Computed values

Calculations on triclinic C24H42As2Br2Pd (P-1) with r2SCAN+rVV10 yield an average net Bader charge per Pd atom of 0.22 e, an average net Bader charge per C atom of -0.12 e, an average net Bader charge per As atom of 0.96 e, an average net Bader charge per H atom of 0.04 e and an average net Bader charge per Br atom of -0.50 e.
With r2SCAN+rVV10, we obtain for orthorhombic LaGd3O4Br4 (Amm2) a ΔHf of -3.24 eV atom⁻¹.
Calculations on hexagonal cesium nickel trichloride (P63/mmc) with r2SCAN+U+rVV10 yield a net spin moment of 0.00 μB per atom.
With r2SCAN + spin-orbit coupling, we obtain for triclinic C14H18O2 (P-1) a magnitude of the valence-band spin splitting of 0.00 meV, a k-linear spin-splitting coefficient of the valence band of 0.00 eV Å, a conduction-band spin splitting Δc of 0.00 meV and a conduction-band spin-splitting coefficient α of 0.00 eV Å.